[HSE06] CuCd2AlSe4 in I-42m: calculated smallest direct gap = 1.762 eV